Calculated properties

Calculations on monoclinic LiScZrCoCu2Al3 in #6 with DFT-PBEsol yield an atomic volume of 15.5 Å^3/atom.
With r2SCAN-L, we obtain for trigonal AgAuNiSn in #156 (under 10 GPa) an atomic volume of 16.4 Å^3/atom.
Calculations on tetragonal Ca2V2Ni11Pd in #139 (under 6 GPa) with DFT-PBEsol yield an atomic volume of 11.9 Å^3/atom.
Calculations on orthorhombic CrMn3Ni2 in #38 (under biaxial strain of +1.6% in the (001) plane) with MEAM (force field) yield an atomic volume of 12.1 Å^3/atom.
Calculations on orthorhombic HfPb in #63 with DFT-PBEsol yield an atomic volume of 22.9 Å^3/atom.
With PET-MAD-S 1.6 (machine-learned potential), we obtain for monoclinic Mg6Pd8SbAs in #10 (under biaxial strain of -0.5% in the (001) plane) an atomic volume of 15.9 Å^3/atom.
Calculations on rhombohedral MoPd in #166 with PET-OMAD-S (machine-learned potential) yield an atomic volume of 14.8 Å^3/atom.
With hybrid DFT (HSE06), we obtain for Sc2TiN3 in Cmmm an atomic volume of 10.5 Å^3/atom.